Calculated properties

| Crystal | Symmetry | Case | Method | Remark | Result |
|---|---|---|---|---|---|
| WIr₃ | Pm-3m, No. 221 | - | r²SCAN | - | mean density of states in a window of roughly ±0.2 eV centred on EF 0.662 states/eV per atom; mean carrier speed at the Fermi energy 4.757 10⁵ m/s |
| CaNbO3 | Pm-3m | on the lattice of CaVO3 | HSE06 | - | mean density of states in a window of roughly ±0.2 eV centred on EF 0.163 states/eV per atom |
| Pb₄HgTe₅ | I4/mmm, No. 139 | (001) plane strained biaxially by +2% | GGA-PBEsol | doubtful: the average over energy may be far from the value at the Fermi level itself, and can even change the other way | mean density of states in a window of roughly ±0.2 eV centred on EF 0.193 states/eV per atom |
| Ru2PtAl3 | P4/mmm | - | HSE06 | - | mean density of states in a window of roughly ±0.2 eV centred on EF 0.192 states/eV per atom |
| Ti₂S₃ (dititanium trisulfide) | R-3, No. 148 | - | r²SCAN | - | mean density of states in a window of roughly ±0.2 eV centred on EF 0.588 states/eV per atom |
| Fe₇Ni₃ | C2/m, No. 12 | ε_[001] = +1%, uniaxial | BEEF-vdW | - | mean density of states in a window of roughly ±0.2 eV centred on EF 0.991 states/eV per atom; spin polarization near EF -40.01 %; maximum atom-resolved spin moment 2.476 Bohr magnetons |
| Y₃MnAl₃Pb₂ | P-62m, No. 189 | - | MS2 | - | mean density of states in a window of roughly ±0.2 eV centred on EF 0.613 states/eV per atom; spin polarization near EF -21.91 %; maximum atom-resolved spin moment 2.952 Bohr magnetons |
| Sc₃CuO | P4/mbm, No. 127 | - | r²SCAN | - | mean density of states in a window of roughly ±0.2 eV centred on EF 0.674 states/eV per atom |